ScNbPS2 (R3m) (-1.5% biaxial strain in the (0001) plane, other dimensions held) was studied in r2SCAN meta-GGA, where its calculated band-gap energy equals 0.00 eV.
Within DFT (PBEsol), Sn2GeSiO8 (P2/m) (+1.5% biaxial strain in the (001) plane) is found to have a hole conductivity effective mass (directional harmonic mean) of 1.532 m_0, an elastic strain energy of 4.455 meV/atom and a half-trace of the in-plane stress tensor (compression negative) of 4.862 GPa.